Computed values

[LDA] AlGaO6Sc2 (R3) (remark: doubtful): hole mass (harmonic mean over directions) = 1.118 m_e
[PBE] LiCuH2 (R-3m), started as C2/m (remark: doubtful): hole mass (harmonic mean over directions) = 0.172 m_e
[GFN1-xTB (tight binding)] C8Si7Sn (P3m1), -2.4% biaxial strain in the (0001) plane: hole mass (harmonic mean over directions) = 1.218 m_e, energy relative to the unstrained cell = 21.37 meV/atom, mean in-plane stress, positive in tension = -12.84 GPa
[PBEsol] Cd5HgTe6 (Cm): hole mass (harmonic mean over directions) = 0.089 m_e
[rSCAN] BaCaHf2O6 (Amm2) (remark: doubtful): hole mass (harmonic mean over directions) = 1.701 m_e
[PBE+D3] MgO2Zn (P3m1), +1.5% uniaxial strain along [0001]: hole mass (harmonic mean over directions) = 1.030 m_e
[LDA] ZrSn4S8Se2 (P3m1), +0.5% biaxial strain in the (0001) plane: hole mass (harmonic mean over directions) = 0.806 m_e
[revPBE+U+D4] Mg2ZnO3 (P-3m1), +2% biaxial strain in the (0001) plane (remark: doubtful): hole mass (harmonic mean over directions) = 1.804 m_e
[r²SCAN] Cs2Pb2Cl3Br3 (Pmm2): hole mass (harmonic mean over directions) = 0.196 m_e
[LDA] GeO8SiSn2 (Pmmm): hole mass (harmonic mean over directions) = 1.594 m_e
[WC] Li2Nb2O7Pb (I4/mmm): hole mass (harmonic mean over directions) = 1.116 m_e
[r²SCAN] thortveitite-type As2Mg2O7: hole mass (harmonic mean over directions) = 1.388 m_e
[PW91] InN2Sc (P-4m2): hole mass (harmonic mean over directions) = 1.118 m_e
[PBEsol] HORb (P21/m), +1.5% biaxial strain in the (010) plane, other dimensions held (remark: doubtful): hole mass (harmonic mean over directions) = 1.922 m_e
[PBE] Ba3SnTi2O9 (P4/mmm), at 16 GPa (remark: doubtful): hole mass (harmonic mean over directions) = 1.331 m_e
[r²SCAN] O6SnSrTi2 (Fm-3m) (remark: doubtful): hole mass (harmonic mean over directions) = 0.742 m_e